According to HSE06-D3(BJ)//r2SCAN+rVV10, the etch step HCl(g) → Cl (on 1 In) + H (on 1 O) (HCl splitting its H-Cl bond, starting over In and O) on hydroxylated bixbyite In2O3(111), with 3.4 bridging OH per nm² (computational cell spanning 1.78 nm² in the surface plane) (remark: not checked against measurements) has a reaction energy ΔE_r (product relative to isolated reactants) of -2.03 eV.
According to r2SCAN-D4//ωB97X-D3(BJ), the reaction MnI2(g) → MnI(g) + I(g) (remark: not checked against measurements) has a BDE(0 K) of 3.24 eV.
According to r2SCAN on HSE06 geometries, iron replacing titanium (Fe(Ti)) in rutile TiO2 (space group P42/mnm, No. 136) (charge +2, spin 2, about Cs symmetry, nucleus: O with 3 Ti at 1.91 to 2.01 Å, 4.09 Å from the atom with the most spin, mean of 2 alike) (remark: the sign means little, as η is near 1) has an electric quadrupole interaction constant eQV_zz/h of O-17 of 1.24 MHz.
According to HSE06-D3(BJ)//r2SCAN+rVV10, the reaction ScI* + 2 F* → Sc vacancy + ScF2I(g) at a top Sc atom (originally bonded to 5 F) on fivefold site of ScF3(100) (simulation cell with a 1.62 nm² cross-section parallel to the surface) (remark: not checked against measurements; the vacancy's form may be peculiar to r2SCAN+rVV10) has a ΔE_des of the etch product of 6.02 eV.
According to CCSD(T)//ωB97X-D3(BJ), the AsI⁺ + I + 2e⁻ channel in electron ionization of gaseous AsI2 (remark: not checked against measurements) has a thermochemical reaction threshold ΔE(0 K) of 10.24 eV.
According to RPA+rSE@PBEsol//r2SCAN+rVV10, HfCl4 adsorbed at bare 4H-SiC (11-20) (associative (non-dissociative) adsorption at 0.93 nm⁻²) (remark: not checked against measurements) has an electronic adsorption energy ΔE_ads, exothermic negative of -2.95 eV.
At the harmonic transition-state theory on optB88-vdW//rev-vdW-DF2 level, the reaction of MoI* with H* forming Mo* and HI* on Mo(321) (remark: the same calculation in rev-vdW-DF2 missed its lab check on barriers; no saddle, and the path may rise further) shows a log₁₀(k_1/s⁻¹), forward step, per site with θ = 1 for each adsorbed reactant, T = 200 °C of -13.6, a log₁₀(k_1/s⁻¹), forward step, per site with θ = 1 for each adsorbed reactant, T = 300 °C of -8.8 and a log₁₀(k_1/s⁻¹), forward step, per site with θ = 1 for each adsorbed reactant, T = 400 °C of -5.4.
At the HSE06-D3(BJ)//r2SCAN+rVV10 level, the etch step (*NH)(*O)2SiF + HF(g) + NH3(g) → (*NH)(*O)SiF2 + *OH + NH3(g) (HF breaking the Si-O back bond, with NH3 as the proton's relay; NH in place of one of the site's O neighbours) on OH-terminated SiO2(101) (α-cristobalite, single silanols, 4.9 OH nm⁻²) (computational cell spanning 1.63 nm² in the surface plane) (remark: not checked against measurements) shows an E(separated products) − E(separated reactants) of 0.27 eV, a reaction energy E_rxn (separated reactants to separated products, best of the sites sampled) of -0.28 eV and a ΔE (separated reactants → adsorbed products) of -0.28 eV.
According to r2SCAN+rVV10, P42/nmc HfO2 containing 1.56% uncompensated V_O per O site (lattice-matched to the (001) plane of the polar phase at -2% biaxial strain, in its own lowest-energy orientation, Hf32O63 supercell) has an average Bader charge of Hf of 2.70 e and an average Bader charge of O of -1.37 e.
At the ωB97M-V//ωB97X-D3(BJ) level, the reaction HCOCl(g) → ClCO(g) + H(g) (remark: not checked against measurements) shows a BDE(0 K) of 3.87 eV.
At the r2SCAN+rVV10 level, the band of the antisymmetric stretch of H bonded to B and Si (mixed with the symmetric stretch of H bonded to B and Si; one mode per cell) at the reacting site after the step B2H6(g) → BH3* + BH3(g) (at the two atoms of one dimer (bare Si and bare Ge)) on Si(001)-2×1 with adsorbed H on all spectator sites (cell covering 2.4 square nanometres) (remark: not checked against measurements; this method's intensities are noisy on Si and Ge, and weak ones by twofold or more; the product may have lower forms) shows an I_IR per cell (E ⊥ surface) of 4.2 km/mol.
At the HISS level, P on O's site in alpha-Al2O3 (space group R-3c) (net spin 1 μB at charge +2 and 0 μB at charge +1, in a metastable form at charge +1) (remark: one charge is never the lowest (negative U); such values missed their lab check) shows an E(q = +2, R_eq of q = +1) − E(q = +2, R_eq of q = +2) of 1.50 eV, a S (q = +2, from the q = +1 geometry) of 29, an effective phonon frequency ħΩ for charge state +2 in the +2/+1 configuration coordinate diagram of 44 meV, an E(q = +1, R_eq of q = +2) − E(q = +1, R_eq of q = +1) of 1.66 eV, a S (q = +1, from the q = +2 geometry) of 32 and an effective phonon frequency ħΩ for charge state +1 in the +2/+1 configuration coordinate diagram of 45 meV.
At the HSE06 ΔSCF on r2SCAN+rVV10 geometries level, an F atom (bonded to W, and to Zn of the surface) of intact adsorbed WF6 on bare amorphous InGaZnO4 (coverage 0.86 per nm²) (remark: not checked against measurements; one small patch, and a learned potential made the glass; partly dissociated, with a bond stretched by over 18%; a bond of the surface opens) shows a F 1s core-electron binding energy shift (ΔCEBE) relative to F bound to W in an isolated WF6 molecule of -2.12 eV.
At the r2SCAN with half a core hole level, an O atom (neighbours In at 2.00 Å (which has 5 O), In at 2.06 Å (6 O), In at 2.19 Å (5 O)) in amorphous In-Ga-Zn-O (In:Ga:Zn = 4:1:1) (defect-free, melt-quenched sample 3, broadened by 1 eV, energy scale aligned to the experimental peak of ZnO) (remark: such values missed their lab check; a learned potential made the glass) shows a leading-edge position of the O K-edge XAS at σ_abs = 0.25 Mb of 531.01 eV, a spectral centroid E_c of the oxygen K-edge absorption in the range 528 to 548 eV of 538.59 eV, an O K-edge XANES peak energy (peak 1 of 5) of 532.6 eV, an O K-edge absorption peak energy (2nd of 5 peaks) of 535.9 eV, an O K-edge XANES peak position (peak 3 of 5) of 538.9 eV and an oxygen K-edge absorption peak energy (4th of 5 peaks) of 542.4 eV.
According to optB88-vdW//rev-vdW-DF2, an adlayer of CHC on Co/Si-terminated CoSi2(110) (1.21 nm² cell) (remark: not checked against measurements; the surface itself rearranges) has an average formation energy per adsorbate at a coverage of 13.2 nm⁻², relative to gas-phase CH4 and H2 of 3.93 eV.
At the ωB97M-V/SMD//B3LYP-D4 level, acid attack by aqueous H3O⁺ on the silicon nitride model cluster Si(NH2)2F-NHSiH3 with hydrolysis of its Si–N bond (microsolvated by 6 extra waters, 1 mol/L etchant, associative route) (remark: this method missed its lab check; probably overstates the barrier, as another protonated group would leave first; ωB97M-V's Si-N barriers are far below those from measured etch rates) shows a gas-phase electronic energy term in the Gibbs free energy barrier ΔG‡ at 25 °C of 43.1 kJ/mol, a ΔΔG‡_solv (continuum model, 25 °C) of -20.8 kJ/mol, a zero-point component ΔE_ZPE of the Gibbs activation energy at 25 °C of -2.5 kJ/mol, a thermal contribution to the activation enthalpy (excluding zero-point energy) at 25 °C of -8.2 kJ/mol and an entropy term (-TΔS) of the free energy barrier at 25 °C of 19.8 kJ/mol.
According to PBE0-D3(BJ)/SMD//B3LYP-D4, the breaking of the Ti-O bond in a cluster model of TiO2, Ti(OH)3-OTi(OH)3, on reaction with OH⁻ in the aqueous phase (with 3 extra water molecules treated explicitly, 1 mol L⁻¹ etchant, via hydrolysis) (remark: this method missed its lab check; the change with temperature is unreliable; the metal has fewer neighbors than in many solids, so may react far more easily than its film; the metal may hold too few waters; ωB97M-V's barriers on metals are below measured ones; forms with a further bridge, which can be much lower, were left out) has a log10 of the pseudo-first-order Eyring rate constant per bond in s⁻¹ at 80 °C and 1 mol/L etchant of 6.6.
According to r2SCAN+rVV10, the reaction Si-N + H2 → Si-H + H-N of one molecule with one Si-N bond in a-SiOCN (11 at.% H, Si40O40N18C10H14 supercell) (at one 1.71 Å bond picked as typical, with the attacked Si bonded to 1 O and 3 N, and the leaving N to 3 Si at angles of 117° and 135° to the bond, before the molecule comes) (remark: the glass is a bond-switching model) has a net charge on the attacked Si by Bader partitioning of 3.14 e and a net Bader charge on the departing N of -2.34 e.
At the harmonic transition-state theory on optB88-vdW//rev-vdW-DF2 level, decomposition of adsorbed Al(C2H5)I2 to adsorbed AlI2 and adsorbed C2H5 on Al/Sc-terminated Al3Sc(111) (remark: the same calculation in rev-vdW-DF2 missed its lab check on barriers) shows a decadic logarithm of the forward rate coefficient in s⁻¹ at 200 °C of 0.7, a decadic logarithm of the forward rate coefficient in s⁻¹ at 300 °C of 2.7, a decadic logarithm of the forward rate coefficient in s⁻¹ at 400 °C of 4.2, a base-10 logarithm of the per-site reverse rate constant in s⁻¹ at 300 °C and unit coverages of 7.5 and a log10 of the reaction probability per incident gas molecule at 300 °C of 0.0.
At the RPBE//rev-vdW-DF2 level, the reaction CH3CHCHC* → CH3CCHC* + H* on Rh(111) (remark: not checked against measurements) shows a reaction energy at infinite separation of the adsorbed species of 0.14 eV.
At the r2SCAN level, magnesium diffusion via vacancies in WSi2 (space group I4/mmm, No. 139) (occupying the Si lattice site, associated with a missing Si atom) (remark: not checked against measurements; may not be converged with the cell's size) shows an E_b(solute–vacancy), with E_b > 0 for attraction of -0.23 eV.
According to r2SCAN, wurtzite Al0.67Sc0.33N alloyed with Lu at 12.5% of the cation sites (fully relaxed, single Al26Sc16Lu6N48 SQS) (remark: the same calculation in HSE06 missed its lab check) has a theoretical bandgap (counting any defect levels) of 3.49 eV.
According to r2SCAN, an O atom (bonded to 3 Ga and 1 Zn at 1.90 to 2.04 Å) in amorphous In-Ga-Zn oxide (In:Ga:Zn = 1:3:2) (defect-free, quenched sample 1) (remark: such values missed their lab check; a learned potential made the glass) has an oxygen-17 quadrupolar coupling C_Q of -1.08 MHz and an EFG asymmetry parameter η of 0.60.
At the DLPNO-CCSD(T)/CBS//B3LYP-D4 plus ωB97M-V/SMD solvation level, [Si(OH)3(BH3)]⁻ + H2O2 → [Si(OH)3(OBH3)]⁻ + H2O (in water) (1 M undissociated species in pure water, implicit solvent only) (remark: checked against only a few measurements) shows a free-energy change ΔG from reactants to products at 25 °C of -498.4 kJ/mol.
According to optB88-vdW//rev-vdW-DF2, Al(C2H5)2Cp adsorbed on Al/Rh-terminated RhAl(110) (remark: the same calculation in rev-vdW-DF2 missed its lab check on binding energies) has a free energy of adsorption with harmonic vibrational contributions at 200 °C and 10 Pa of -0.72 eV, a free energy of adsorption with harmonic vibrational contributions at 300 °C and 10 Pa of -0.38 eV and a free energy of adsorption with harmonic vibrational contributions at 400 °C and 10 Pa of -0.05 eV.
At the PBEsol level, sodium replacing zinc (Na(Zn)) in wurtzite ZnO (space group P63mc, No. 186) (charge state -1) shows a Na-O bond length (3 nearest O atoms) of 2.16 Å, a spring constant along the Na–O axis for each of the 3 nearest O atoms of 3.9 eV/Å², a distance between Na and its 4th closest O neighbour of 2.19 Å and a bond-stretching force constant k between Na and its 4th closest O atom of 3.3 eV/Å².
According to HSE06, W on Al's site in a stack of amorphous Al2O3 between W(110) electrodes with 6.2 more O per nm² (2.4 Å from the outermost electrode plane at interface 1, site bonded to 4 O, 8.8×10¹³ cm⁻²) (remark: one site in one model; includes another atom's leaving its site; a hybrid's energy for a metal is a doubtful reference; not checked against measurements) has a formation energy at the electrode's Fermi level (against bcc W and fcc Al) of 5.57 eV.
According to scalar-relativistic PBE0, a two-atom system of uncharged O and Se in free space (ΔE = E_pair − ΣE_atom, lowest electronic state identified) (remark: not checked against measurements) has an interaction energy ΔE_int at 0.15 Å of 9130.2 eV, an interaction energy ΔE_int at 0.2 Å of 5239.5 eV, an interaction energy ΔE_int at 0.25 Å of 3357.4 eV, an interaction energy ΔE_int at 0.3 Å of 2246.5 eV, an interaction energy ΔE_int at 0.35 Å of 1525.1 eV and an interaction energy ΔE_int at 0.4 Å of 1064.2 eV.
According to r2SCAN with semicore states, a Zn atom (bonded to 5 O at 1.99 to 2.32 Å) in amorphous In-Ga-Zn oxide (In:Ga:Zn = 1:4:1) (defect-free, quenched sample 1) (remark: such values missed their lab check; a learned potential made the glass) has a ⁶⁷Zn C_Q of -12.0 MHz.
At the rev-vdW-DF2//r2SCAN+rVV10 level, O* on clean α-MoO3(010) (θ = 0.77 nm⁻²) (remark: not checked against measurements) shows an electronic adsorption energy ΔE_ads, exothermic negative of -2.39 eV and an adsorption energy with respect to 1/2 O2(g) of 0.69 eV.
At the r2SCAN+rVV10//rev-vdW-DF2 level, the dissociation of SiClF3* into SiF3* and Cl* on Si-terminated hexagonal MoSi2(10-11) (remark: not checked against measurements) shows a reaction energy at infinite separation of the adsorbed species of -0.92 eV.
At the r2SCAN+rVV10 level, CHF3 adsorbed on TiN(111), with a full layer of NH in the places of the next N (coverage 1.08 per nm², intact) (remark: an idealized termination) shows an E_def,surf of 0.08 eV, a molecular deformation energy on adsorption of 0.01 eV, a ΔE_int of the deformed adsorbate and slab of -0.41 eV, a ΔE_c,nl on adsorption (nonlocal dispersion term) of -0.17 eV, a ΔZPVE upon adsorption of 0.02 eV and a highest adsorbate harmonic frequency of 3102 1/cm.